Calculated properties

Q: What does r²SCAN give for TiNb2Si2(101) (P4/mbm) (9.2 Å film)?
A: The mean nearest-neighbor separation is 2.506 Å, the z_max − z_min of the slab's atomic positions is 8.550 Å and the shortest interatomic distance is 2.377 Å.

Task: estimate the EAM (force field) result for Fe3PtNi2(100) (Cmmm) (3.6 Å film).
Answer: surface energy σ 2.17 J/m2

Q: What does HISS give for Co2PtTe6 (P-31m)?
A: The calculated band gap Eg is 0.00 eV.

Task: estimate the HSE06 result for the point defect Cr(Cu) in SrCuF4 (I4/mcm) (1 in 4) (remark: doubtful).
Answer: calculated largest energy gap near the Fermi level 2.330 eV